Calculated properties

When Mg2PdSi in R3m is calculated with r2SCAN, the R at λ = 450 nm is 49 %, the R at λ = 550 nm is 41 %, the R at λ = 633 nm is 46 % and the R at λ = 650 nm is 48 %.
We ran r2SCAN on MgIn8Sn2 in C2/m and found that its R at λ = 450 nm is 77 %, its R at λ = 550 nm is 78 %, its R at λ = 633 nm is 78 % and its R at λ = 650 nm is 78 %.